First-principles data

## orthorhombic Sc₂SeO₅ (Aem2, No. 39)
HSE06+D3(BJ) results
theoretical lowest direct bandgap: 5.169 eV